Computed values

Compound; Symmetry; System; Functional; Mean electron mass [electron masses]
Ga2STe2; Imm2; +1.5% biaxial strain in the (100) plane, other dimensions held; LDA; 0.15